Computed values

Formula	Case	Theory	Remark	Adsorption energy, defined as E(adsorbate/surface) − E(surface) − E(free adsorbate) [eV]
1,2,4-triazole adsorbed on amorphous SiO2 with 4.1 OH per nm²	intact molecule, surface coverage 0.69 nm^-2	r2SCAN+rVV10	this method missed its lab check; distant slab atoms move, so it may depend on the cell's size; one small patch, and a learned potential made the glass; the surface is metastable, as it has a lower form	-1.26
clean monoclinic HfO2(-111) substrate after O2 adsorption	intact molecule, surface coverage 0.76 nm^-2	RPBE-D3//r2SCAN+rVV10	not checked against measurements	-0.09
Si2Cl6/Si(111):H, with each top-layer Si bonded to a single H	intact molecule, surface coverage 0.87 nm^-2	HSE06-D3//r2SCAN+rVV10	not checked against measurements	-0.49